Computed values

At the DFT (PBEsol) level, Co3NiSi4 (R3) ((0001) in-plane biaxial strain of +1.5%) shows a strain normal to the (0001) plane of -1.092 %.
According to DFT (PBE), Hf5CN4 (R-3m) (+1.5% biaxial strain in the (0001) plane) has a strain normal to the (0001) plane of -1.081 %.